With HISS, we obtain for a vacancy of C next to interstitial H in 4H-SiC (space group P63mc) (on the hexagonal site of C, net spin 1 μB at charge +2 and 0 μB at charge +1, in a metastable form at charge +1) (remark: one charge is never the lowest (negative U); such values missed their lab check) an E_rel (q = +2, from the q = +1 geometry) of 0.80 eV, a mean number of phonons emitted (Huang–Rhys factor) on relaxing in charge state +2 from the charge +1 geometry of 19, an effective vibrational energy ħΩ of the charge +2 state along the +2/+1 configuration coordinate of 40 meV, an E_rel (q = +1, from the q = +2 geometry) of 0.70 eV, a mean number of phonons emitted (Huang–Rhys factor) on relaxing in charge state +1 from the charge +2 geometry of 15 and an effective vibrational energy ħΩ of the charge +1 state along the +2/+1 configuration coordinate of 42 meV.
Calculations on MnSn(CO)₅Cl₃ in the solid state (molecular crystal, space group P21/c, Z = 8 in the primitive cell) with rev-vdW-DF2 yield a closest approach of tin and oxygen atoms in different molecules of 3.71 angstrom.
With r2SCAN+rVV10, we obtain for perovskite BaTiO₃ with 2 substitutional Nd_Ba and 1 V_Ba in 8 formula units (lowest-energy config. found, stress = 0, SG P4mm) (remark: not checked against measurements) a largest oxygen shift from the ideal position of 0.20 angstrom.
With PBEsol ΔSCF on r2SCAN geometries, we obtain for an O atom (bonded to 3 Hf at 2.04 to 2.09 Å; 3.0 Å from the defect's centre; 4.4 Å into the monoclinic HfO2(010) from the electrode's outer plane) at Si on Hf's site (2.0 Å into the monoclinic HfO2(010) from the electrode's outer plane) in a stack of W(110)/monoclinic HfO₂(010)/W(110) with an excess of 5.6 O atoms nm⁻² (remark: atoms' shifts narrowly missed their lab check; one small model of the interface; includes a wider rearrangement of the stack; the oxide's binding energies are probably too high) an O 1s XPS peak position in binding energy (EF = 0, calibrated to one measured peak) of 530.91 eV.